Simulation summary

| Compound | Symmetry | Theory | Result |
|---|---|---|---|
| Y$_{3}$NiAl$_{2}$ | Pnma | r2SCAN | saturation magnetic polarisation J$_{s}$ 0.051 T; spin polarization ratio at the Fermi level 7 % |
| Y$_{2}$AmF$_{8}$ | C2/m | r2SCAN | saturation magnetic polarisation J$_{s}$ 0.55 T |
| Sc$_{2}$MnRh$_{5}$B$_{2}$ | P4/mbm | r2SCAN | saturation magnetic polarisation J$_{s}$ 0.37 T; spin polarization ratio at the Fermi level 27 % |
| Na2Cu(CO3)(SO4) | P21/m | r2SCAN+U | saturation magnetic polarisation J$_{s}$ 0.076 T |
| Fe$_{5}$C$_{2}$ | C2/c | r2SCAN | saturation magnetic polarisation J$_{s}$ 2.01 T; spin polarization ratio at the Fermi level -38 % |
| Mg$_{2}$ZrFe$_{9}$ | R$\bar{3}$m | r2SCAN | saturation magnetic polarisation J$_{s}$ 1.46 T; spin polarization ratio at the Fermi level -48 % |
| RbNaPu2I8 | P2/m | r2SCAN+U | saturation magnetic polarisation J$_{s}$ 0.21 T |
| BaAgAmS$_{3}$ | C2/m | r2SCAN+rVV10 | saturation magnetic polarisation J$_{s}$ 0.47 T; spin polarization ratio at the Fermi level 100 % |